When hexagonal CdHgTe2 (P-6m2) (P = 1 GPa) is calculated with PBE, the lattice constant a is 4.902 Å, the density is 6.842 g/cm³, the mean distance to the nearest neighbour is 2.830 Å and the change in volume is -4.047 %.
We ran PBEsol on orthorhombic Hf2ZrTiO8 (Pmm2) and found that its lattice constant a is 3.519 Å, its lattice constant b is 3.521 Å, its lattice constant c is 10.27 Å, its density is 8.145 g/cm³ and its mean distance to the nearest neighbour is 2.021 Å.